Computed values

F substituting for O in rutile titanium dioxide (charge 0, spin 1/2, about Cs symmetry, nucleus: Ti with 6 O at 1.88 to 2.01 Å, 2.84 Å from the atom with the most spin) was studied in PBEsol on HSE06 geometries (remark: hardly checked against measurements for such a metal; much of the isotropic part may be the PAW potential's error; the orbital term is left out, and may be large), where its isotropic ⁴⁷Ti hyperfine coupling a equals 4.92 MHz.
Within r²SCAN on HSE06 geometries, a titanium–oxygen divacancy in tetragonal strontium titanate [I4/mcm, tetragonal] (charge -1, spin 1/2, on the O site with 4 Sr and 2 Ti at a mean 2.49 Å, about C1 symmetry, nucleus: Ti with 6 O at 1.84 to 2.03 Å, 2.0 Å from the atom with the most spin) (remark: this charge is never the stable one; some of the distortion may be the host's own; in a test radical the isotropic part was over 25% off the all-electron value) is found to have an isotropic ⁴⁷Ti hyperfine coupling a of 6.08 MHz and an axial ⁴⁷Ti hyperfine coupling b (A∥ = a + 2b) of -0.51 MHz.